Computed values

Sc4FeZn3 (space group P4/mmm) by r²SCAN => theoretical VBM–CBM gap 0.00 eV
Pt5NiGeSi2 (space group C2, #5), neutral Pt antisite on the Ge site, supercell of 36 atoms by HSE06 => average DOS within approximately ±0.4 eV of the Fermi level 0.266 states/eV per atom
BaAlSnH (space group P3m1, #156) by HSE06 => electron effective mass m* 0.33 m₀
Cs2NaFeCl6 double perovskite (space group Fm-3m), (110) surface, 7.3 Å film by r2SCAN+rVV10 => net spin moment 0.50 μB/atom
K2Li2TiSe4 (space group C222, #21) by PBEsol => cell volume per atom 26.3 Å³/atom
HgZn4Se3Te2 (space group C2, #5) by Stillinger-Weber (force field) => cell volume per atom 26.0 Å³/atom
SnZrBr6 (space group R-3, #148), (11-20) face, 13.6 Å thin film by r2SCAN+D3(BJ)-ATM (remark: doubtful: the cells may differ in a second way, such as a distortion that only some of them made, so their differences needn't come from the stated change) => E_vac − E_CBM 4.39 eV
SeS3 (space group P1, #1) by HSE06+D3(BJ) => theoretical VBM–CBM gap 1.77 eV
Ta2VMo3 (space group P4/mmm, #123) by LDA => average DOS within approximately ±0.2 eV of the Fermi level 0.694 states/eV per atom
thallium tetrafluoroaluminate (space group C2/c, #15), neutral F vacancy (2-fold site), 24 atoms per supercell, pure elements as reference by r2SCAN+rVV10 => formation energy E_f 7.17 eV
Ta3Mo2 (space group I4/mmm, #139), neutral H in an interstitial position, supercell of 25 atoms by LDA => average DOS within approximately ±0.4 eV of the Fermi level 0.789 states/eV per atom
PtAg3, (010)-oriented film, ~8 Å thick ({110} of the parent cubic lattice), outermost Ag replaced by Au by LDA => work function Φ 5.38 eV